[rev-vdW-DF2] CH2C(C)CH_ads on ruthenium (0001): net adsorbate charge (Bader partitioning of the electron density) = -0.85 e, work function shift on adsorption at 1 adsorbate per 1.02 nm² = -0.41 eV, highest harmonic wavenumber of the adsorbate = 3113 cm⁻¹
[rev-vdW-DF2] CH_ads on molybdenum (110): net adsorbate charge (Bader partitioning of the electron density) = -0.98 e, work function shift on adsorption at 1 adsorbate per 1.12 nm² = -0.09 eV, highest harmonic wavenumber of the adsorbate = 2947 cm⁻¹